First-principles data

At the r²SCAN level, Pb2TiO(SeO3)2ClF (space group P21) (remark: signs depend on the cell's orientation) shows a second-harmonic coefficient (d23) of 1.88 pm/V, a second-harmonic coefficient (d22) of 1.52 pm/V, a second-harmonic coefficient (d14) of -0.75 pm/V and a second-harmonic coefficient (d16) of -0.03 pm/V.
At the r²SCAN level, WSe2 (space group P-6m2) (remark: signs depend on the cell's orientation) shows a second-harmonic coefficient (d22) of -16.1 pm/V.